| Formula | Symmetry | Case | Theory | Remark | Result |
|---|---|---|---|---|---|
| Bi<sub>2</sub>Sc<sub>3</sub>SbO<sub>12</sub> | Cmmm | - | r²SCAN+rVV10 | - | ρ 6.42 g/cc; cohesive energy E<sub>c</sub> 5.35 eV atom⁻¹ |
| Mo3Ni20B6 | Fm-3m | - | PBEsol | - | bulk modulus 271 GPa |
| SrY<sub>3</sub>Si<sub>8</sub>CN<sub>13</sub> | P3 | - | r²SCAN0 | - | V/N 11.6 A^3/atom |
| Mg15AlTe8Se8 | Cm | (100) surface | r2SCAN | - | surface energy γ 0.44 J m-2 |
| Na<sub>2</sub>Zr<sub>3</sub>O<sub>2</sub>N<sub>2</sub> | P-3m1 | (0001) face | r²SCAN+rVV10 | - | surface energy γ 0.56 J m-2 |
| BaTm<sub>2</sub>Se<sub>4</sub> | Pnma | - | HSE06 | 4f levels left out | computed min. direct gap 2.10 eV |
| LiAl<sub>7</sub>As<sub>6</sub>S<sub>2</sub> | P-4m2 | - | r²SCAN+rVV10 | - | magnetic moment per atom 0.00 μ_B/atom |
| Ag<sub>2</sub>S<sub>2</sub>O<sub>7</sub> | C2/c | (110) face | r²SCAN+rVV10 | - | surface energy γ 0.42 J m-2 |
| CaAg | Cmcm | (010) face, sites: 2 | the study of adsorption in the RPA (on RPBE's orbitals and structures) | - | RPA energy of atop CO relative to its most stable non-atop site 0.01 eV |
| HgCd<sub>7</sub>Te<sub>8</sub> | F-43m | hydrogen interstitial (H<sub>i</sub>) | r²SCAN+rVV10, against HSE06's band edges | - | ionization energy of the deepest defect level, measured from the nearer band edge 0.19 eV; defect donor level below the conduction band edge 0.19 eV; acceptor level position above E<sub>v</sub> 1.09 eV; E<sub>f</sub>(H_i⁺, E<sub>F</sub> = E<sub>VBM</sub>) 1.07 eV |
| Li<sub>3</sub>Au<sub>2</sub>Ge<sub>2</sub> | R-3m | - | r2SCAN | - | formation energy -0.45 eV atom⁻¹ |
| β-LiGaO<sub>2</sub> | - | - | r²SCAN+rVV10 | - | formation energy -2.25 eV atom⁻¹ |
| Cu<sub>2</sub>WO<sub>4</sub> | C2/c | - | r²SCAN+U+rVV10 | - | formation energy -1.45 eV atom⁻¹ |
| Sc<sub>2</sub>Zr<sub>3</sub>Si<sub>3</sub> | P6<sub>3</sub>/mcm | - | r2SCAN | - | formation energy -0.84 eV atom⁻¹ |
| Be3Ga4Si3B2N12 | Pc | - | HSE06 | - | computed min. direct gap 5.87 eV; ρ 4.59 g/cc |
| NiBe | Pm-3m | (110) face, sites: 2 | the study of adsorption in the RPA (on RPBE's orbitals and structures) | - | RPA energy of atop CO relative to its most stable non-atop site -0.14 eV |